Simulation summary

ZrCo6Ge3Si3 (P-6m2, no. 187), pressurized to 1.5 GPa by DFT (PBEsol) → average volume per atom 12.2 Å³ per atom
Ca2Hf2GeCl5 (Immm, no. 71) by PET-OMat-S (machine-learned potential) → average volume per atom 23.9 Å³ per atom